First-principles data

DFT (PBEsol) predicts that the (010) surface of Zr3Ir2NiZnAl2 (Amm2) (12.2 Å film) has an average DOS within approximately ±0.2 eV of the Fermi level of 0.691 states/eV per atom. BEEF-vdW gives a (100) film of VRh8 (about 8 Å thick ({110} on the underlying cubic axes), with Co for the outermost Rh) (remark: doubtful) an average DOS within approximately ±0.2 eV of the Fermi level of 1.428 states/eV per atom, a spin polarization P close to the Fermi level of -36.59 % and a largest local magnetic moment (spin contribution) of 1.939 μ_B. DFT (PBEsol) gives a (112̄0)-oriented AgAl₃Ti₂ surface (No. 156) (7.3-Å-thick slab) an average DOS within approximately ±0.2 eV of the Fermi level of 0.836 states/eV per atom. rev-vdW-DF2 gives a (100)-oriented GeHfTe surface (No. 129) (3.8-Å-thick slab) an average DOS within approximately ±0.2 eV of the Fermi level of 0.749 states/eV per atom. r2SCAN meta-GGA predicts that a (101̄1)-oriented Ag₂Ti surface (No. 191) (8.9-Å-thick slab) has an average DOS within approximately ±0.2 eV of the Fermi level of 1.044 states/eV per atom. WC predicts that Au₆RhZr₂ (No. 12) has an average DOS within approximately ±0.2 eV of the Fermi level of 0.412 states/eV per atom. HSE06 hybrid DFT gives the (010) surface of TiMo (Pmmn) (14.1 Å film) an average DOS within approximately ±0.2 eV of the Fermi level of 0.795 states/eV per atom. DFT (PBEsol) predicts that a thin (101)-oriented layer of Nb₂Pt (thickness ≈ 12 Å, V substituted for the outermost Nb) has an average DOS within approximately ±0.2 eV of the Fermi level of 1.148 states/eV per atom, a spin polarization P close to the Fermi level of 4.52 % and a largest local magnetic moment (spin contribution) of 1.663 μ_B. WC gives the (110) surface of HfCu2In (Fm-3m) (6.7 Å film) an average DOS within approximately ±0.2 eV of the Fermi level of 0.677 states/eV per atom. TM predicts that the (001) surface of ScIrAl2 (Cmcm) (10.5 Å film) has an average DOS within approximately ±0.2 eV of the Fermi level of 0.523 states/eV per atom. r²SCAN+SOC gives a (100)-oriented MgPSn surface (No. 129) (17.5-Å-thick slab) an average DOS within approximately ±0.2 eV of the Fermi level of 0.195 states/eV per atom. HSE06 hybrid DFT gives a (110)-oriented Ag₅Mg₄Zr surface (No. 123) (4.5-Å-thick slab) an average DOS within approximately ±0.2 eV of the Fermi level of 0.525 states/eV per atom. vdW-DF-C09 predicts that In₂Zn₄Zr₃ (No. 12) has an average DOS within approximately ±0.2 eV of the Fermi level of 0.467 states/eV per atom. r2SCAN meta-GGA gives a (110)-oriented FeMn₄Ni₄Pt surface (No. 99) (4.1-Å-thick slab) an average DOS within approximately ±0.2 eV of the Fermi level of 0.502 states/eV per atom, a spin polarization P close to the Fermi level of -24.98 % and a largest local magnetic moment (spin contribution) of 4.051 μ_B. HSE06 hybrid DFT predicts that InMgZr₂ (No. 139) has an average DOS within approximately ±0.2 eV of the Fermi level of 0.724 states/eV per atom and a mean carrier speed at the Fermi energy of 4.675 10⁵ m/s. DFT (PBEsol) gives a (110)-oriented CoCu₂RuTi₄ surface (No. 99) (8.6-Å-thick slab) an average DOS within approximately ±0.2 eV of the Fermi level of 0.946 states/eV per atom, a spin polarization P close to the Fermi level of -0.31 % and a largest local magnetic moment (spin contribution) of 0.770 μ_B. DFT (PBEsol) predicts that a (010)-oriented AuCa₂Ga surface (No. 38) (8.2-Å-thick slab) has an average DOS within approximately ±0.2 eV of the Fermi level of 0.887 states/eV per atom. r²SCAN+rVV10 gives the (10-10) surface of Nb2V3Al (P63/mmc) (4.2 Å film) an average DOS within approximately ±0.2 eV of the Fermi level of 1.238 states/eV per atom. AM05 gives a (101̄0)-oriented Co₃VZr₂ surface (No. 194) (13.0-Å-thick slab) an average DOS within approximately ±0.2 eV of the Fermi level of 1.248 states/eV per atom. DFT-LDA gives a (110)-oriented In₂Mg₄N surface (No. 141) (7.7-Å-thick slab) (remark: doubtful) an average DOS within approximately ±0.2 eV of the Fermi level of 0.402 states/eV per atom. DFT (PBEsol) predicts that a (001)-oriented Ge₂NiPd₂Ru surface (No. 137) (6.4-Å-thick slab) (remark: doubtful) has an average DOS within approximately ±0.2 eV of the Fermi level of 1.255 states/eV per atom. r2SCAN meta-GGA predicts that a (112̄0)-oriented AlCuPt surface (No. 164) (8.5-Å-thick slab) has an average DOS within approximately ±0.2 eV of the Fermi level of 0.332 states/eV per atom. HSEsol gives a (112̄0)-oriented CoFe₂ surface (No. 187) (7.3-Å-thick slab) (remark: doubtful: the cells may differ in a second way, such as a distortion that only some of them made, so their differences needn't come from the stated change) an average DOS within approximately ±0.2 eV of the Fermi level of 0.337 states/eV per atom, a spin polarization P close to the Fermi level of -12.43 % and a largest local magnetic moment (spin contribution) of 3.250 μ_B. HSE06 hybrid DFT gives a (010)-oriented C₃GeSi₃Sn surface (No. 38) (10.3-Å-thick slab) (remark: doubtful) an average DOS within approximately ±0.2 eV of the Fermi level of 0.209 states/eV per atom. DFT (PBEsol) gives a thin (112̄0)-oriented layer of AuBa₃ (roughly 14 angstroms thick) an average DOS within approximately ±0.2 eV of the Fermi level of 1.238 states/eV per atom. r²SCAN+D3(BJ)-ATM gives a (100)-oriented Ge₂PdZr₂ surface (No. 127) (13.2-Å-thick slab) an average DOS within approximately ±0.2 eV of the Fermi level of 0.575 states/eV per atom. r2SCAN meta-GGA gives Co₂Y₃ (No. 164) an average DOS within approximately ±0.2 eV of the Fermi level of 0.652 states/eV per atom. DFT-LDA predicts that a (010)-oriented GeS₃Sc₆Se₂ surface (No. 12) (11.2-Å-thick slab) has an average DOS within approximately ±0.2 eV of the Fermi level of 0.583 states/eV per atom. r²SCAN+rVV10 predicts that a (010)-oriented CoNb₂Si₂ surface (No. 12) (7.3-Å-thick slab) has an average DOS within approximately ±0.2 eV of the Fermi level of 0.796 states/eV per atom. HSE06 hybrid DFT predicts that a (010)-oriented MnP-type iridium monosilicide surface (No. 62) (4.9-Å-thick slab) has an average DOS within approximately ±0.2 eV of the Fermi level of 0.267 states/eV per atom. MGGAC gives the (110) surface of ScAuZnAl (F-43m) (4.5 Å film) an average DOS within approximately ±0.2 eV of the Fermi level of 0.783 states/eV per atom. HSE06 hybrid DFT gives a (100)-oriented Bi₂SSc₂Sr₂ surface (No. 139) (7.3-Å-thick slab) an average DOS within approximately ±0.2 eV of the Fermi level of 0.435 states/eV per atom.